Al6TaTi (P4/mmm) (under biaxial strain of +0.5% in the (001) plane) was studied in DFT-PBE, where its average volume per atom equals 16.1 Å³ per atom.
Within DFT-PBE, SnSi5C6 (P31m) is found to have an average volume per atom of 11.3 Å³ per atom.
TiCrCN (Cm) was studied in DFT-PBE, where its average volume per atom equals 9.3 Å³ per atom.
Within DFT (LDA), PbZnO2 (P4mm) is found to have an average volume per atom of 15.5 Å³ per atom.